Computed values

Formula & Symmetry & Method & Result \\
\hline
Sr3Ag & P4/mmm & DFT-r2SCAN & electric field gradient (EFG) Vzz at silver nuclei -0.13 ×10²¹ V/m²; Ag quadrupolar asymmetry parameter ηQ 0.00 \\
HgCuRb2Br5 & No. 36 & r²SCAN+rVV10 & 4p-projected electron count per Br site in the occupied bands 5.6; barycentre of the filled part of the Br 4p band referenced to the valence band edge Ev -3.09 eV \\
ScMg2BiO6 & No. 146 & DFT-r2SCAN & elastic constant C11 277 GPa; elastic constant C12 111 GPa; elastic constant C13 90.6 GPa; elastic constant C33 243 GPa; elastic constant C44 89.2 GPa; elastic constant C14 2.8 GPa \\
Ni2Y6Sb & No. 71 & DFT-r2SCAN & width of the hyperbolic region 0.00 eV; mean imaginary part of the interband dielectric function from 800 to 2500 nm 36 \\